With HSE06, we obtain for Sr on Hf's site next to interstitial H in HfZrO4 in Pc (polar orthorhombic phase, Hf and Zr in alternate (001) planes, charge 0, spin 1/2, about C1 symmetry, nucleus: Zr with 7 O at 2.02 to 2.29 Å, 4.02 Å from the atom with the most spin) (remark: this charge is never the stable one; the isotropic part is numerically unsure by about 3 MHz; the isotropic part lacks core polarization) a ⁹¹Zr isotropic hyperfine coupling constant of -16.4 MHz.
Calculations on C incorporated on the O sublattice neighboring Nb incorporated on the Zr sublattice in monoclinic ZrO2 in P21/c, monoclinic (charge -2, spin 1/2, on the O site with 4 Zr at a mean 2.21 Å, about C1 symmetry, nucleus: Zr with 7 O at 2.06 to 2.27 Å, 3.46 Å from the atom with the most spin) with r2SCAN on HSE06 geometries (remark: hardly checked against measurements for such a metal; the isotropic part is numerically unsure by about 3 MHz; the isotropic part lacks core polarization; in a test radical the isotropic part was over 25% off the all-electron value) yield a ⁹¹Zr isotropic hyperfine coupling constant of -5.10 MHz.